First-principles data

* CsNb3O2N4 [Immm, #71]: r2SCAN+rVV10 magnetic moment 0.00 Bohr magnetons per atom
* Mg3UN4 [I4/mmm]: r²SCAN magnetic moment 0.00 Bohr magnetons per atom
* Na4BiAlO6 [C2, #5]: r²SCAN magnetic moment 0.00 Bohr magnetons per atom
* NO3I [P-1]: r2SCAN+rVV10 magnetic moment 0.00 Bohr magnetons per atom
* CoMnF6 [P312]: r2SCAN+U magnetic moment 0.75 Bohr magnetons per atom
* ordered Mg0.75Zn0.25Se [Pm-3m, #221]: HSEsol magnetic moment 0.00 Bohr magnetons per atom
* Ta2Mo3B4 [P-6m2, #187]: GGA-PBE magnetic moment 0.00 Bohr magnetons per atom
* Ga4SiSe4 [I-4, #82]: GGA-PBE magnetic moment 0.00 Bohr magnetons per atom
* LiF [Pm-3n]: HSE magnetic moment 0.00 Bohr magnetons per atom
* Lu(OH)Cl2 [P-1, #2]: r2SCAN+D4 magnetic moment 0.00 Bohr magnetons per atom
* Na2Mn4Cl11 [C2/m, #12]: r2SCAN+U (remark: the magnetic order is undecided) magnetic moment 1.12 Bohr magnetons per atom
* LaFe2Si2O8 [P1, #1]: r2SCAN+U magnetic moment 0.00 Bohr magnetons per atom
* Ta2S [P-3m1, #164]: r2SCAN+rVV10 magnetic moment 0.00 Bohr magnetons per atom
* SrMo2O7 [Pccm, #49]: r²SCAN magnetic moment 0.00 Bohr magnetons per atom
* LaRh2Be2 [I4/mmm, #139]: GGA-PBE magnetic moment 0.00 Bohr magnetons per atom
* MnBe12 [I4/mmm, #139]: r2SCAN+rVV10 magnetic moment 0.16 Bohr magnetons per atom
* Bi2CuO2Br3 [P-42m, #111]: vdW-DF3-opt2 magnetic moment 0.00 Bohr magnetons per atom
* Rb2NiBr5 [P4/mmm, #123]: r2SCAN+rVV10 magnetic moment 0.00 Bohr magnetons per atom
* MgBe2H6 [F222, #22]: HSE magnetic moment 0.00 Bohr magnetons per atom
* EuZrP2 [R-3m, #166]: r²SCAN magnetic moment 0.00 Bohr magnetons per atom
* CrVO4 [Cc, #9]: GGA-PBE magnetic moment 0.00 Bohr magnetons per atom
* Tl3SbS3 [R3m]: r²SCAN magnetic moment 0.00 Bohr magnetons per atom
* CaSnS2 [I41/amd, #141]: vdW-DF-cx magnetic moment 0.00 Bohr magnetons per atom
* CuW3TeI5 [P-1]: r²SCAN magnetic moment 0.00 Bohr magnetons per atom
* BPH3F5 [P1]: r2SCAN+D4 magnetic moment 0.00 Bohr magnetons per atom
* Cs2Ba(O2)2 [Fddd, #70]: r²SCAN magnetic moment 0.00 Bohr magnetons per atom
* Hf3Se [R3m]: r²SCAN magnetic moment 0.00 Bohr magnetons per atom
* CuZn2Mn3O8 [P-1, #2]: r²SCAN (remark: the magnetic order is undecided) magnetic moment 0.14 Bohr magnetons per atom
* Rb5Lu(O2)4 [I-4]: r²SCAN magnetic moment 0.00 Bohr magnetons per atom
* CeOs4B4 [P42/n, #86]: r²SCAN magnetic moment 0.00 Bohr magnetons per atom
* B2O3 [I4122, #98]: r²SCAN magnetic moment 0.00 Bohr magnetons per atom
* Ca2RuO4 [Cmce]: r²SCAN (remark: the magnetic order is undecided) magnetic moment 0.29 Bohr magnetons per atom